Within HSE06 (partly with r²SCAN force constants) + T-matrix and Boltzmann transport, a Zn substitutional in Si-I (neutral defect with 2 unpaired electrons, concentration 1 × 10²⁰ cm⁻³) (remark: the same calculation in r2SCAN missed its lab check; leaves out scattering by the defect's spin or reorientation; rough, as its electronic state depends on the k-points) is found to have an average defect scattering rate of 1 THz phonons from the force-constant difference alone of 0.33 ns⁻¹, an average defect scattering rate of 1.5 THz phonons from the force-constant difference alone of 2.0 ns⁻¹, an average defect scattering rate of 2 THz phonons from the force-constant difference alone of 8.2 ns⁻¹, an average defect scattering rate of 3 THz phonons from the force-constant difference alone of 130 ns⁻¹, an average defect scattering rate of 4 THz phonons from the force-constant difference alone of 160 ns⁻¹ and an average defect scattering rate of 6 THz phonons from the force-constant difference alone of 100 ns⁻¹.